First-principles data

## Cd2Zn2S3Se (P2, no. 3), antimony-for-selenium substitution, 1 of 4 replaced
DFT-r2SCAN results
lattice parameter a: 8.071 Å
cell parameter along the b axis: 5.744 Å
c: 8.968 Å
average nearest-neighbor distance at the 4-coordinate dopant site: 2.666 Å
volume change per atom: 1.448 %

## CoPdNi2(11-20) (P-6m2, no. 187), thickness t = 7.7 Å
DFT-HSE06 results
calculated energy gap: 0.0 eV

## MoCrC2 (P6_3/mmc, no. 194)
SevenNet-0 (machine-learned potential) results
E_f: 0.0 eV atom⁻¹

## L12 MnPt3(3 1 1) (Pm-3m, no. 221), thickness t = 5.8 Å
DFT-HSE06 results
DOS within ~0.2 eV of E_F: 0.440 states/eV per atom
degree of spin polarisation around E_F: -4.45 %
largest single-site spin moment (m_max): 4.440 Bohr magnetons

## HfRh2Zn (P4/mmm, no. 123), neutral antisite zinc on the rhodium sublattice, 32-atom supercell
DFT-r2SCAN results
average displacement of first-nearest-neighbor atoms away from the defect site: 0.011 Å
largest atomic shift in the host crystal: 0.064 Å

## Zr4Ni7PdSb4 (Pm, no. 6), intermediate defect pair
DFT-r2SCAN results
closest separation of the Pd atom pair: 4.220 Å

## Ba2Au2Sn(1 0 0) (Immm, no. 71), thickness t = 9.5 Å
vdW-DF3-opt2 results
E_vac − E_F: 3.0 eV

## Cd2STe (Pmn21), (100) surface, 6.5 Å film
BLYP+D3 results
remark: doubtful: it includes the strain energy of another functional's geometry
specific surface energy: 0.5 J m⁻²

## Ba2LaTaO6 (R-3, no. 148), iridium-for-tantalum substitution, 1 of 4 replaced
DFT-PBEsol results
substitutional energy: 8.0 eV

## Ti3Se4 (P6_3/m, no. 176), chlorine-for-selenium substitution (4-fold site), 1 of 16 replaced
vdW-DF2 results
DOS within ~0.4 eV of E_F: 0.695 states/eV per atom

## LaGd3Cd12 (P-6m2, no. 187)
DFT-PBEsol results
E_f: -0.3 eV atom⁻¹

## CsRbCaCl4 (I4mm, no. 107)
DFT-PBEsol results
incompressibility: 20 GPa

## CdHg5Te6 (P31m)
HSEsol results
calculated energy gap: 0.2 eV

## TaCr2 (Fd-3m, no. 227), copper-for-tantalum substitution, 1 of 8 replaced
MS1 results
DOS within ~0.4 eV of E_F: 0.762 states/eV per atom

## MgCd3SeSTe2 (Cm)
DFT-r2SCAN results
aggregate shear-wave velocity V_S: 1.760 km/s
θ_D^el: 189.2 K

## ZnO (I4/m), (100) surface, 8.2 Å film
DFT-PBEsol results
specific surface energy: 0.7 J m⁻²